Computed values

CuNi2Co2, slab cut parallel to the (10-10) plane, slab thickness of about 8 Å, indexed in the ordered cell, Ni atoms nearest the surface replaced with Pt / r2SCAN meta-GGA / total magnetic moment per atom 1.00 μB/atom
VRbBr3, slab cut parallel to the (10-10) plane, t ≈ 13 Å, outermost Rb atoms replaced with Na / HSE06 hybrid DFT / total magnetic moment per atom 0.60 μB/atom
IrRuBaAs2, slab cut parallel to the (100) plane, t ≈ 8 Å, outermost Ru atoms replaced with Co / r2SCAN meta-GGA / total magnetic moment per atom 0.11 μB/atom
Sc2Fe2CSn2 (C2/m), (010) surface, 5.1 Å film / r2SCAN+rVV10 / total magnetic moment per atom 0.56 μB/atom